## Si₄GeCSn₂ (space group Pm)
DFT-r2SCAN results
DOS near EF (about ±0.4 eV): 0.112 states/eV per atom

## Al₄Ni₂PtIr (space group Cm), substitutional palladium impurity at the nickel site (Pd_Ni) (next to 8 Al, 4 Ir, 1 Ni and 1 Pt), 1 in 8
vdW-DF-C09 results
DOS near EF (about ±0.4 eV): 0.428 states/eV per atom

## Ag15In4Bi (space group P4/mmm), neutral Ag vacancy (site 3 of 6), 40-atom cell
r2SCAN+SOC results
DOS near EF (about ±0.4 eV): 0.306 states/eV per atom

## VMo₂TiS₈ (space group P3m1), substitutional scandium impurity at the molybdenum site (Sc_Mo) (site 1 of 2), 1 in 6
r2SCAN+D3(BJ) results
DOS near EF (about ±0.4 eV): 0.298 states/eV per atom
degree of spin polarisation around EF: -6.12 %
net spin magnetisation per cell: 2.874 μ_B
largest local magnetic moment (spin contribution): 1.008 μ_B

## V₃Ta₂TiC₃ (space group P3m1), substitutional manganese impurity at the vanadium site (Mn_V) (site 1 of 3), 1 in 12
HSEsol results
DOS near EF (about ±0.4 eV): 0.318 states/eV per atom
degree of spin polarisation around EF: -7.83 %
net spin magnetisation per cell: 2.221 μ_B
largest local magnetic moment (spin contribution): 3.304 μ_B

## RhNb (space group Pmma), substitutional cadmium impurity at the rhodium site (Cd_Rh) (site 1 of 2), 1 in 12
v2-sregTM results
DOS near EF (about ±0.4 eV): 0.872 states/eV per atom

## Hf₅S₄Se₄Te₂ (space group Cm), substitutional bismuth impurity at the selenium site (Bi_Se) (site 3 of 4), 1 in 8
rVV10 results
DOS near EF (about ±0.4 eV): 0.219 states/eV per atom

## Pt₅MgP (space group P4/mmm), substitutional sulfur impurity at the phosphorus site (S_P), 1 in 4
DFT-r2SCAN results
DOS near EF (about ±0.4 eV): 0.354 states/eV per atom

## FeSb₂O₆ (space group P4₂/mnm)
optPBE-vdW results
DOS near EF (about ±0.4 eV): 0.208 states/eV per atom
degree of spin polarisation around EF: -85.25 %
largest local magnetic moment (spin contribution): 3.651 μ_B

## Ti₄O₅ (space group I4/m), substitutional bromine impurity at the oxygen site (Br_O) (4-fold site), 1 in 20
DFT (LDA) results
DOS near EF (about ±0.4 eV): 0.438 states/eV per atom

## PdAl2 (space group Fm-3m), Zr substituting for Al, 1 in 16
DFT-HSE06 results
DOS near EF (about ±0.4 eV): 0.369 states/eV per atom

## Ga₂Co₃Fe₃ (space group Pmmm)
DFT-r2SCAN results
DOS near EF (about ±0.4 eV): 0.510 states/eV per atom
degree of spin polarisation around EF: -35.53 %
largest local magnetic moment (spin contribution): 2.961 μ_B

## BiLa₄AsSe₂ (space group P2/m)
HISS results
DOS near EF (about ±0.4 eV): 0.337 states/eV per atom

## NbTaTi₂C₄ (space group Pmm2), substitutional nitrogen impurity at the carbon site (N_C) (site 4 of 4), 1 in 16
DFT-HSE06 results
DOS near EF (about ±0.4 eV): 0.223 states/eV per atom

## CuO (space group P42/mmc), Ag substituting for Cu, 1 in 16
DFT-PBEsol results
DOS near EF (about ±0.4 eV): 0.554 states/eV per atom

## Cu3P (space group P63cm), Sb substituting for P, 1 in 6
DFT-r2SCAN results
DOS near EF (about ±0.4 eV): 0.147 states/eV per atom

## TaMoN (space group P4/nmm)
HISS+SOC results
DOS near EF (about ±0.4 eV): 0.200 states/eV per atom

## La5Ag2Zn (space group I4/mcm), neutral La vacancy (14-fold site), 32-atom cell
vdW-DF3-opt1 results
DOS near EF (about ±0.4 eV): 1.222 states/eV per atom

## BiSbAs₂ (space group R3m), substitutional tellurium impurity at the arsenic site (Te_As) (next to 3 Sb), 1 in 14
rVV10 results
DOS near EF (about ±0.4 eV): 0.285 states/eV per atom

## Ca3Ni4Si4 (space group I-43m), neutral Ca vacancy, 33-atom cell
r2SCAN+rVV10 results
DOS near EF (about ±0.4 eV): 0.498 states/eV per atom

## RhLaSi₃ (space group I4mm), neutral vacant lanthanum site (Va_La), 25-atom cell
DFT-r2SCAN results
DOS near EF (about ±0.4 eV): 0.329 states/eV per atom

## SnW₂TaS₈ (space group Imm2)
r2SCAN+rVV10+SOC results
DOS near EF (about ±0.4 eV): 0.203 states/eV per atom

## AgRhCa₂N (space group P4/mmm)
DFT (LDA) results
DOS near EF (about ±0.4 eV): 0.379 states/eV per atom

## Ba2SnBiO6 (space group Fm-3m), Fe substituting for Bi, 1 in 4
DFT-r2SCAN results
DOS near EF (about ±0.4 eV): 0.080 states/eV per atom
degree of spin polarisation around EF: -8.13 %
net spin magnetisation per cell: 4.79 μ_B
largest local magnetic moment (spin contribution): 4.053 μ_B